Calculated properties

Sr2ZrRuO6 (space group I4/m), +2.4% biaxial strain in the (001) plane | DFT (r2SCAN) | strain normal to the (001) plane -1.416 %
Zn2InGaO5 (space group P6_3/mmc), (0001) plane strained biaxially by +3%, remaining dimensions unchanged | DFT (PBEsol) | energy relative to the unstrained cell 21.71 meV/atom | mean in-plane stress, positive in tension 9.448 GPa
Ti2TaPd3Ge3 (space group Amm2), ε_biax = +3% in the (100) plane | DFT (r2SCAN) | volume 16.0 Å³ per atom
Pb2HfSnO6 (space group P4mm) | MACE-MPA-0 (machine-learned potential) | lowest optical phonon at the zone centre (negative if imaginary) -61.15 cm⁻¹
Ca3SiGe5 (space group R3), ε_biax = -0.8% in the (0001) plane | DFT (PBE) | volume 23.2 Å³ per atom
B2 AuCd | DFT (PBE) (remark: without LO-TO splitting) | highest zone-center phonon frequency 109 cm⁻¹
EuPd2Al3 (space group P6/mmm) | PBE+U | net magnetic moment 1.21 μB per atom
zinc-blende AlP (space group F-43m), at 1.5 GPa | RPBE+D3 | mean electronic relative permittivity 7.942 | long-wavelength refractive index (mean over directions) 2.818 | birefringence (extraordinary less ordinary index) 0.000 [lab value: AlP (zincblende, F-43m) at ambient pressure: electronic permittivity 7.6 (300 K), refractive index 3 (at 500 nm)]
YbAu2In (space group Fm-3m), +1.5% biaxial strain in the (111) plane, other dimensions held | DFT (PBEsol) | density of states within about 0.2 eV of the Fermi level 0.375 states/eV per atom | mean Fermi velocity 9.890 10⁵ m/s | energy relative to the unstrained cell 5.271 meV/atom | mean in-plane stress, positive in tension 2.732 GPa
Li2MgSi2O6 (space group R-3), at 9 GPa | HSE06@PBE | calculated smallest direct gap 8.559 eV
NbMo3N4 (space group P-6m2), -0.5% biaxial strain in the (0001) plane | DFT (PBE) (remark: doubtful: the average over energy may be far from the value at the Fermi level itself, and can even change the other way) | density of states within about 0.4 eV of the Fermi level 0.455 states/eV per atom
MoSSe, 2D form | HSE06@PBE | ionization potential 5.69 eV